Simulation summary

Calculations on substitutional Ni on Cu sites at the θ-CuAl₂ (101)[010] symmetric tilt boundary (segregant areal density 4.34 nm^-2) with LAK + Landauer transport (remark: the same calculation in r2SCAN missed its lab check on pure metals' clean boundaries; a lower structure of the clean boundary exists; may not be converged) yield a segregation-induced change in GB specific resistance of 0.098 fΩ m², a specific resistance (resistance × area) of 0.775 fΩ m², a ⟨R⟩, average electron reflection probability of 42.6 % and a Landauer conductance divided by cross-sectional area of 0.5495 ×10¹⁵ S/m².
With PBEsol + Landauer transport, we obtain for the O interstitial solute at the 22° (10 -9 -1 7)/(5 -11 6 7) asymmetric GB in hcp-Ru (site at rank 26 of 136 in descending stability according to a machine-learned interatomic potential, solute atoms per area 0.84 nm⁻²) (remark: the same calculation in r2SCAN missed its lab check on pure metals' clean boundaries; the solute changed the boundary's structure) a segregation-induced change in GB specific resistance of -0.016 fΩ m², a specific resistance (resistance × area) of 0.652 fΩ m², a mean probability of electron backscattering into the (10 -9 -1 7) grain for incidence from that grain of 50.2 %, a mean probability of electron backscattering into the (5 -11 6 7) grain for incidence from that grain of 51.3 % and a Landauer conductance divided by cross-sectional area of 0.7785 ×10¹⁵ S/m².
Calculations on Cl at the Σ13 (431)[-111] symmetric tilt grain boundary in bcc Mo (interstitial, 0.99 solute atoms per nm²) with r²SCAN + Landauer transport (remark: this method missed its lab check on pure metals' clean boundaries; may not be converged) yield a segregation-induced change in GB specific resistance of 0.073 fΩ m², a specific resistance (resistance × area) of 0.884 fΩ m², a ⟨R⟩, average electron reflection probability of 51.2 % and a Landauer conductance divided by cross-sectional area of 0.5788 ×10¹⁵ S/m².
With PBEsol + Landauer transport, we obtain for interstitial B at the Σ3 (112)[1-10] symmetric tilt grain boundary in CsCl-type RuAl (4.59 solute atoms per nm²) (remark: the same calculation in r2SCAN missed its lab check on pure metals' clean boundaries; may not be converged) a segregation-induced change in GB specific resistance of 0.854 fΩ m², a specific resistance (resistance × area) of 1.48 fΩ m², a ⟨R⟩, average electron reflection probability of 66.9 % and a Landauer conductance divided by cross-sectional area of 0.4531 ×10¹⁵ S/m².
Calculations on Mn at the Σ5 (210)[001] symmetric tilt grain boundary in fcc Ir (dopant on Ir site, 1.21 dopant atoms/nm²) with PBEsol + Landauer transport (remark: the same calculation in r2SCAN missed its lab check on pure metals' clean boundaries; what a magnetic solute adds depends strongly on the functional; may not be converged) yield a segregation-induced change in GB specific resistance of 0.041 fΩ m², a specific resistance (resistance × area) of 0.489 fΩ m², a ⟨R⟩, average electron reflection probability of 50.2 % and a Landauer conductance divided by cross-sectional area of 1.028 ×10¹⁵ S/m².
With PBEsol + Landauer transport, we obtain for P substituting for Al at the Σ3 (112)[1-10] symmetric tilt grain boundary in CsCl-type NiAl (segregant areal density 1.24 nm^-2) (remark: the same calculation in r2SCAN missed its lab check on pure metals' clean boundaries; may not be converged) a segregation-induced change in GB specific resistance of 0.071 fΩ m², a specific resistance (resistance × area) of 0.352 fΩ m², a ⟨R⟩, average electron reflection probability of 27.0 % and a Landauer conductance divided by cross-sectional area of 0.7674 ×10¹⁵ S/m².
With PBEsol + Landauer transport, we obtain for Al solute at the Σ9 (221)[1-10] STGB in fcc Cu (dopant on Cu site, 2.61 dopant atoms/nm²) (remark: the same calculation in r2SCAN missed its lab check on pure metals' clean boundaries; the solute hardly binds there; the solute's site lies off the boundary plane; may not be converged) a segregation-induced change in GB specific resistance of 0.023 fΩ m², a specific resistance (resistance × area) of 0.269 fΩ m², a ⟨R⟩, average electron reflection probability of 23.5 % and a Landauer conductance divided by cross-sectional area of 0.8722 ×10¹⁵ S/m².
With r²SCAN + Landauer transport, we obtain for Cl substituting for Sc at the Σ11 (113)[1-10] symmetric tilt grain boundary in L12 Al3Sc (segregant areal density 0.9 nm^-2) (remark: this method missed its lab check on pure metals' clean boundaries; may not be converged) a segregation-induced change in GB specific resistance of -0.16 fΩ m², a specific resistance (resistance × area) of 1.58 fΩ m², a ⟨R⟩, average electron reflection probability of 47.4 % and a Landauer conductance divided by cross-sectional area of 0.3007 ×10¹⁵ S/m².